Computed values

compound & symmetry & method & result \\
\hline
AlB$_2$W$_2$ & Cmmm & DFT (r2SCAN) & net spin moment 0.00 μ_B/atom \\
Pd$_4$Y$_3$ & R$\bar{3}$ & linear response in PBEsol & electron-phonon coupling parameter λ$_{el}$-ph 0.24 \\